First-principles data

r2SCAN predicts that orthorhombic Zn2Hf2BiSb (Imma, No. 74) has a mean nearest-neighbour (NN) distance of antimony for a coordination number of 9 of 3.020 Å.